Calculated properties

Calculations on the (10-10) surface of Cs2W6Br3Cl11 [P31c] with DFT-r2SCAN yield a valence band maximum below the vacuum level of 5.63 eV. With r2SCAN+U, we obtain for Ba6Lu2Ti4O17 [P63/mmc] a shear modulus of 60 GPa and a modulus of elasticity of 154 GPa. With r2SCAN+rVV10, we obtain for the (100) surface of RuMo2Se4 [P-1] a surface formation energy of 0.43 J m⁻². With DFT-HSE06, we obtain for Ag2PdPtS4 [C2/m] (temperature: 300) a lattice thermal conductivity (LTC) along the highest-LTC direction, HSE06-BTE, 300 K of 16.96 W m-1 K-1, an orientation-averaged phonon thermal conductivity at 300 K excluding phonon-isotope scattering (BTE with the HSE06 hybrid functional) of 12.04 W m-1 K-1, a relative weight of the four-phonon channel in the scattering of phonons that carry heat, from HSE06-based Boltzmann transport at 300 K of 18.0 %, a Λ50 at 300 K (phonon BTE, HSE06) of 60.0 nm, a κph(300 K) along a from HSE06 Boltzmann transport calculations of 12.22 W m-1 K-1 and a lattice thermal conductivity along the b axis at 300 K from the Boltzmann transport equation with HSE06 of 16.96 W m-1 K-1. Calculations on Cu2FeO2(BO3) [P21/c] with r2SCAN+U yield a mean atomic volume of 9.8 A^3/atom. With DFT-r2SCAN, we obtain for a LiBO2(001) slab [Pbcm] a surface formation energy of 0.06 J m⁻². Calculations on LaYCu2Sn2 [P3m1] with DFT-r2SCAN yield a formation energy per atom of -0.67 eV/atom. With r2SCAN+rVV10, we obtain for In3Ga4AlSe12S8 [P1] a ρ of 4.47 g/cc, an energy above the lowest-energy combination of other phases of 69 meV atom⁻¹ and an atomization energy per atom of 3.39 eV/atom. Experimentally, Ga0.25Al0.75As (alloy, F-43m) has a smallest direct gap of 2.42 eV (300 K, Schottky barrier photoresponse). Calculations on GaAl3As4 [R3m] with DFT-HSE06 yield a calculated lowest direct bandgap of 2.07 eV. With G₀W₀@HSE06 with spin-orbit coupling, we obtain for BaHfSe3 [P63/mmc] (start: HSE06) an energy margin of the class assignment at the G0W0 level of 0.62 eV and a signed inversion gap at the G0W0 level (negative when bands are inverted) of 0.62 eV. Calculations on Ba2CePtO6 [Fm-3m] with DFT-r2SCAN yield a formation energy per atom of -2.64 eV/atom. Calculations on Cu4CdZnSn2S8 [P-42m] with DFT-HSE06 yield a ρ of 4.61 g/cc and an energy above the lowest-energy combination of other phases of 6 meV atom⁻¹. With DFT-r2SCAN, we obtain for Sr2TiSiN4 [Pca21] a net spin moment of 0.00 μ_B/atom. With DFT-r2SCAN, we obtain for Li2Mn(CO3)F2 [Pbam] a net spin moment of 0.00 μ_B/atom. Experimentally, Zr (α (hcp), P63/mmc) has a mean surface energy of 1.9 J/m². With r2SCAN+D4, we obtain for an α-Zr(10-10) slab [P63/mmc] a surface formation energy of 1.89 J m⁻². With DFT-HSE06, we obtain for Cu2Nb4O11 [P21] (temperature: 300) a BTE-predicted c-direction phonon thermal conductivity κph at 300 K in HSE06 of 2.62 W m-1 K-1. With r2SCAN+rVV10, we obtain for a Ti5SnTe2(111) slab [I4/mcm] a surface formation energy of 1.31 J m⁻². With DFT-r2SCAN, we obtain for CaV2O6 [C2/m] a ρ of 3.57 g/cc, an energy above the lowest-energy combination of other phases of 7 meV atom⁻¹ and an atomization energy per atom of 5.97 eV/atom. With DFT-r2SCAN, we obtain for Li2In3Ge3 [Imm2] a transport spin polarisation Pt (negative for minority spin) of 0.00 %, a minimum plasma energy ħω_p over all directions of 3.90 eV, a maximum plasma frequency over all directions of 4.08 eV, a resistivity–MFP product of 23.6 10⁻¹⁶ Ω m², a product of bulk resistivity and mean free path along the most favourable axis of 22.3 10⁻¹⁶ Ω m² and a resistivity × electron MFP, worst axis of 25.7 10⁻¹⁶ Ω m². With HSE06, without spin-orbit coupling, we obtain for CuBS2 [R3c] a calculated bandgap of the photodiode absorber of 2.29 eV. With r2SCAN+rVV10, we obtain for Hf2Sb3 [P4/nmm] a transport spin polarisation Pt (negative for minority spin) of 0.00 %, a root-mean-square band velocity at EF of 6.25 10⁵ m/s, a minimum plasma energy ħω_p over all directions of 1.13 eV, a resistivity–MFP product of 24.7 10⁻¹⁶ Ω m², a product of bulk resistivity and mean free path along the most favourable axis of 17.3 10⁻¹⁶ Ω m² and a resistivity × electron MFP, worst axis of 175.4 10⁻¹⁶ Ω m². With DFT-r2SCAN, we obtain for the (151) surface of TaW [Cmmm] a work function φ of 4.48 eV. With DFT (LDA), we obtain for BaAcScZrO6 [C2/m] a mean atomic volume of 13.7 A^3/atom. Calculations on Cu(NH2)2 [C2/m] with r2SCAN+rVV10 yield a formation energy per atom of -0.10 eV/atom.